DFT results

| formula | symmetry | functional | calculated electronic band gap [eV] |
|---|---|---|---|
| PbSnZn₂Sb₄ | I4̄ | optPBE-vdW | 0.00 |